Computed values

Crystal, Space group, Method, ρ_calc [g/cm3], Decomposition energy ΔEd (compound minus competing phases) [meV/atom], E_coh [eV per atom]
trigonal In₂SeS₂, No. 164, r²SCAN+rVV10, 5.24, 35, 3.53